gaseous AlI, name: aluminium monoiodide / binary-encounter-Bethe (BEB) theory on G0W0 levels//ωB97X-D3(BJ) (remark: this method missed its lab check) / total electron-impact ionization cross section at the peak 9.85 Å²
an O vacancy with added H near the interface of amorphous SiO2 on amorphous InGaZnO4, 1.5 Å into the amorphous SiO2 from interface 2 / HISS (remark: one site in one model; one charge is only metastable; the passivant doesn't stay bonded at the defect; includes a wider rearrangement of the stack; an unsure charge correction; the same calculation in HSE06 missed its lab check) / (+3/+1) charge transition level above the VBM of amorphous InGaZnO₄ 4.14 eV
amorphous In-Zn oxide (In:Zn = 1:2), hydroxyl's O at interstitial H (charge -1; with two electrons trapped on metals) / LAK ΔSCF on r²SCAN geometries (remark: a learned potential made the glass; most sites may ionize in a larger cell; most sites include a lasting rearrangement of the glass; most sites are probably less stable than at charge +1) / O 1s XPS BE shift variability between sites (1 SD, n = 29) 0.44 eV
tetragonal SrTiO3 (space group I4/mcm), Tc on Ti's site, charge -1, spin 1, about C2h symmetry, nucleus: O with 2 Ti at 1.92 to 1.98 Å and 3 Sr at 2.74 to 2.78 Å, 4.39 Å from the atom with the most spin, mean of 4 alike / PBEsol on HSE06 geometries (remark: some of the distortion may be the host's own) / isotropic ¹⁷O HFCC -0.28 MHz / anisotropic ¹⁷O hyperfine coupling constant b (A∥ = a + 2b) -0.22 MHz / CQ(¹⁷O) -0.52 MHz / spin-up minus spin-down electron count in the atom's Voronoi cell 0.001 electrons
zinc-blende AlAs (space group F-43m), In migration by the interstitial mechanism, path: the lowest for long-range travel, charge +1 / DD-r²SCAN (remark: a rival form or path lies close; not checked against measurements) / pressure derivative of the migration barrier, dE_m/dP -0.6 Å³ / dE_m/dε for in-plane biaxial strain, (001) plane (ε > 0 in tension, min. over orientations) -8 meV/% / dE_m/dε for in-plane biaxial strain, (001) plane (ε > 0 in tension, max. over orientations) 25 meV/% / lowest (signed) strain coefficient of the migration energy among orientations, under uniaxial tension along [110] -33 meV/% / largest (most positive) strain coefficient of the migration energy among orientations, under uniaxial tension along [110] 45 meV/%
interstitial C near the interface of nitrided SiO2 on the polar faces of 4H-SiC, 5.5 Å into the amorphous SiO2 from interface 1, the Si face, (0001), of 4H-SiC against nitrided SiO2, bonded to 1 O + 1 Si at charge +2, bonded to 1 O + 2 Si at charge -1, Fermi level at the VBM of 4H-SiC, against graphite / r²SCAN (remark: one site in one model; not checked against measurements) / E_form(q = +1) 4.18 eV
COH(ads) → CO(ads) + H(ads) on the Ir(100) surface / r²SCAN+rVV10//rev-vdW-DF2 (remark: not checked against measurements) / reaction energy E_rxn, non-interacting separate adsorbates -0.93 eV
RP-phase Sr₄Ti₃O₁₀ co-doped with 1 La and 1 Na at the Sr site per 2 f.u., most stable ordering found, fully relaxed to zero stress, space group P1, a ≤ b in the undistorted Ruddlesden-Popper cell / r²SCAN+rVV10 (remark: not checked against measurements; the Ruddlesden-Popper cell can't hold tilts that may lower it) / lattice parameter along the a axis 3.874 Å / lattice constant b 3.875 Å / unit-cell edge length c 28.146 Å / V/f.u. 211.25 Å³ / ⟨B–X–B⟩ angle (B = octahedral cation, X = bridging anion) 170.4 deg / maximum absolute deviation of the lattice angles α, β, γ from 90° 0.1 deg